Computed values

DFT-PBEsol gives a single Nb adatom at a densely packed step edge of V(110) a shortest distance to an V atom at the bottom of the step of 2.41 Å, a Bader partial charge at the base of the step of -0.23 e and a magnitude of the Hirshfeld spin moment at the step's foot of 0.00 μ_B.